Simulation summary

tetragonal Al2 Cu1 Ni2 Pt1 (space group P4mm, #99), (1 1 0) surface, 4.1 Å thick film | r2SCAN | surface energy σ: 1.67 J/m2
tetragonal Au1 Cu1 In1 Pt1 (space group I4̄m2, #119), (1 0 0) surface, 8.0 Å thick film | PET-OMat-S (machine-learned potential) | surface energy σ: 1.08 J/m2
rhombohedral La1 Rb1 Se2 (space group R3̄m, #166), (112̄0) surface, 17.6 Å thick film | WC (remark: doubtful: it includes the strain energy of another functional's geometry) | surface energy σ: 0.56 J/m2
monoclinic Bi1 Cu1 Sn1 Te3 (space group P2₁/m, #11), (1 0 0) surface, 9.0 Å thick film | r2SCAN (remark: doubtful: it includes the strain energy of another functional's geometry) | surface energy σ: 0.26 J/m2
trigonal As1 Ga4 N1 P2 (space group P3m1, #156), (112̄0) surface, 7.4 Å thick film | HSE06 (remark: doubtful: it includes the strain energy of another functional's geometry) | surface energy σ: 0.33 J/m2
trigonal Co8 Fe1 Ni3 (space group P3̄1m, #162), (101̄0) surface, 3.7 Å thick film | PBEsol | surface energy σ: 2.88 J/m2
orthorhombic Al6 Co5 Fe1 (space group Cmmm, #65), (0 1 0) surface, 18.0 Å thick film | PBEsol | surface energy σ: 2.59 J/m2
cubic Cs2 F6 Na1 Ti1 (space group Fm3̄m, #225), (1 1 0) surface, 12.3 Å thick film | SevenNet-l3i5 (machine-learned potential) | surface energy σ: 0.23 J/m2
monoclinic C1 La6 O5 (space group C2/m, #12), (0 1 0) surface, 5.5 Å thick film | HISS (remark: doubtful: it includes the strain energy of another functional's geometry) | surface energy σ: 1.20 J/m2
rhombohedral Co3 Ni2 (space group R3̄m, #166), (101̄1) surface, 8.5 Å thick film | PBEsol | surface energy σ: 2.86 J/m2
orthorhombic Hg1 Mg1 S3 Zn1 (space group Imm2, #44), (0 1 0) surface, 4.0 Å thick film | SG4 (remark: doubtful: it includes the strain energy of another functional's geometry) | surface energy σ: 0.32 J/m2
monoclinic Ag1 Pd3 Te1 (space group P2₁/m, #11), (0 1 0) surface, 7.1 Å thick film | HISS (remark: doubtful: it includes the strain energy of another functional's geometry) | surface energy σ: 0.84 J/m2
L12 TiPd₃, (3 1 1) surface, 4.7 Å thick film | PET-OMat-S (machine-learned potential) | surface energy σ: 1.70 J/m2
orthorhombic Si1 Ta1 W1 (space group Ima2, #46), (0 1 0) surface, 6.0 Å thick film | PET-MAD-S 1.6 (machine-learned potential) | surface energy σ: 3.32 J/m2
orthorhombic Cu1 Sn2 (space group Pnma, #62), (1 0 0) surface, 10.7 Å thick film | HSE06 (remark: doubtful: it includes the strain energy of another functional's geometry) | surface energy σ: 0.59 J/m2
cubic Sm1 Tl1 (space group Pm3̄m, #221), (1 1 0) surface, 5.5 Å thick film | r2SCAN (remark: doubtful: the cells may be in different spin or electronic states, so their differences needn't come from the stated change) | surface energy σ: 0.52 J/m2
tetragonal Nb2 Si1 (space group I4/mcm, #140), (1 0 1) surface, 7.8 Å thick film | HSE12s (remark: doubtful: it includes the strain energy of another functional's geometry) | surface energy σ: 2.63 J/m2
tetragonal Ge1 Pt8 (space group I4/mmm, #139), (1 0 0) surface, 12.4 Å thick film | PBEsol | surface energy σ: 1.88 J/m2
tetragonal Ru3 Ti5 (space group P4/mmm, #123), (1 1 0) surface, 8.6 Å thick film | r2SCAN+SOC (remark: doubtful: it includes the strain energy of another functional's geometry) | surface energy σ: 2.37 J/m2
NbNi4P2 (space group P42/mnm), (001) surface, 7.0 Å film | SOGGA (remark: doubtful: it includes the strain energy of another functional's geometry) | surface energy σ: 2.49 J/m2
orthorhombic Cs2 H2 Pd1 (space group Pnnm, #58), (0 0 1) surface, 16.3 Å thick film | r2SCAN | surface energy σ: 0.20 J/m2
rhombohedral Mo7 Ta1 (space group R3̄m, #166), (101̄0) surface, 3.9 Å thick film | r2SCAN | surface energy σ: 3.13 J/m2
tetragonal Br6 Tl2 W1 (space group I4/m, #87), (1 0 1) surface, 5.9 Å thick film | PBEsol | surface energy σ: 0.05 J/m2
monoclinic Ag1 Ca1 Ga4 (space group C2/m, #12), (1 1 0) surface, 10.2 Å thick film | HSE06 (remark: doubtful: it includes the strain energy of another functional's geometry) | surface energy σ: 0.67 J/m2
Ir4CuAl5 (space group P4/mmm), (101) surface, 8.8 Å film | r2SCAN+D3(BJ) | surface energy σ: 3.33 J/m2
trigonal Nb2 Ru1 (space group P3̄m1, #164), (101̄0) surface, 15.6 Å thick film | AM05 (remark: doubtful: it includes the strain energy of another functional's geometry) | surface energy σ: 2.94 J/m2
tetragonal Ca4 Se5 Y1 (space group I4/mmm, #139), (1 1 0) surface, 11.6 Å thick film | HISS (remark: doubtful: it includes the strain energy of another functional's geometry) | surface energy σ: 0.45 J/m2
monoclinic Cu6 Ni1 (space group C2/m, #12), (0 0 1) surface, 22.5 Å thick film | MACE-MPA-0 (machine-learned potential) | surface energy σ: 1.52 J/m2
Co5GeSi4 (space group P4/m), (101) surface, 9.7 Å film | PET-OMat-S (machine-learned potential) | surface energy σ: 1.22 J/m2
hexagonal S1 Sc1 (space group P6₃/mmc, #194), (101̄0) surface, 6.1 Å thick film | HSE06 (remark: doubtful: it includes the strain energy of another functional's geometry) | surface energy σ: 0.87 J/m2
trigonal Cl2 I1 K3 (space group P3̄m1, #164), (112̄0) surface, 9.2 Å thick film | r2SCAN | surface energy σ: 0.24 J/m2
trigonal Mo2 P4 Ta1 W1 (space group P3m1, #156), (112̄0) surface, 4.8 Å thick film | r2SCAN | surface energy σ: 2.29 J/m2